Calculated properties

At the PBEsol level, CoPdGe2 in P21 shows a ⟨d_NN⟩ (Co site, 13-fold coordination) of 2.734 angstrom.